Simulation summary

At the r²SCAN+rVV10 level, an MFM capacitor at 0 V (ferroelectric: tetragonal P4mm PbTiO3 (001), both electrodes: Cr (001)) (16 cation planes thick, ending in TiO2 below and PbO above, bcc Cr strained to fit the film, abrupt single-domain model, polarized away from the top interface, planes counted from the interface that the polarization points away from) (remark: not checked against measurements) shows an average cation Bader charge in cation layer 1 of 1.28 e, an average cation Bader charge in cation layer 2 of 2.25 e, an average cation Bader charge in cation layer 3 of 1.42 e, an average cation Bader charge in cation layer 4 of 2.27 e, an average cation Bader charge in cation layer 5 of 1.42 e and an average cation Bader charge in cation layer 6 of 2.28 e.

At the r²SCAN+rVV10 level, a tetragonal P42/nmc Hf0.5Zr0.5O2 (100) film sandwiched between Ru(0001) electrodes under short-circuit conditions (8 cation planes thick, ordered alloy, clamped to the polar phase's lattice, pseudocubic indices, fourfold axis in the plane along the polar phase's long axis, hcp Ru strained to fit the film, abrupt single-domain model, planes counted from an interface, mean of both sides) (remark: not checked against measurements; the electrode is strained by up to 5.9%) shows an average cation Bader charge in cation layer 1 of 2.48 e, an average cation Bader charge in cation layer 2 of 2.67 e, an average cation Bader charge in cation layer 3 of 2.67 e and an average cation Bader charge in cation layer 4 of 2.67 e.

According to r²SCAN+rVV10, an MFM capacitor at 0 V (ferroelectric: tetragonal P4mm PbTiO3 (001), both electrodes: Au (001)) (slab of 16 cation planes, TiO2 and PbO terminating the bottom and top, fcc Au strained to fit the film, sharp single-domain model, upward P after spontaneous reversal of the starting downward P, planes indexed from the interface with negative polarization bound charge) (remark: not checked against measurements; the electrode is strained by up to 5.7%) has an average cation Bader charge in cation layer 1 of 2.26 e, an average cation Bader charge in cation layer 2 of 1.44 e, an average cation Bader charge in cation layer 3 of 2.31 e, an average cation Bader charge in cation layer 4 of 1.43 e, an average cation Bader charge in cation layer 5 of 2.31 e and an average cation Bader charge in cation layer 6 of 1.43 e.

At the r²SCAN+rVV10 level, a polar Pca2_1 Hf0.5Zr0.5O2(001) slab between the Ti faces of two TiN(111) electrodes shorted together (8 cation planes thick, ordered alloy, rock-salt TiN strained to fit the film, abrupt single-domain model, polarization counted from cubic fluorite, polarized from bottom to top, with one added O atom between cation planes 7 and 8 from the bottom, one per 79 Å², neutral cell, planes counted from the interface that the polarization points away from) (remark: not checked against measurements; the added atom left the layer that it was put in; the film became distorted at an interface) shows an average cation Bader charge in cation layer 1 of 2.19 e, an average cation Bader charge in cation layer 2 of 2.67 e, an average cation Bader charge in cation layer 3 of 2.67 e, an average cation Bader charge in cation layer 4 of 2.67 e, an average cation Bader charge in cation layer 5 of 2.67 e and an average cation Bader charge in cation layer 6 of 2.66 e.